Calculated properties

LDA run on Ti3Si (Pm-3n) finished: volume = 14.6 A^3/atom
LDA run on β-cobalt monoaluminide, biaxially strained by +1% in the (111) plane finished: volume = 11.0 A^3/atom
HSEsol run on AgTaSe3 (Cmcm) finished: computed energy gap = 0.00 eV
LDA run on InGa2NSb2 (Cm) finished: formation energy per atom = -0.04 eV per atom
r²SCAN run on tetragonal barium tungsten oxide, P = 1.5 GPa finished: εs = 8.5; vs lab value: BaWO4 (scheelite, I41/a) at ambient pressure: static permittivity 8.1 (ceramic, microwave frequency)
optB88-vdW run on SrPtGe3 (I4mm) finished: volume = 21.7 A^3/atom
HSE06 run on Ta2O5 (ditantalum pentoxide) (Cmmm), biaxially strained by +1.6% in the (010) plane finished: computed energy gap = 3.49 eV; vs lab value: unstrained Ta2O5 (phase not stated): band gap 4.0 eV (approximate)
vdW-DF-cx run on SrCaNI (P-3m1), -1.5% biaxial strain in the (0001) plane finished: computed energy gap = 2.02 eV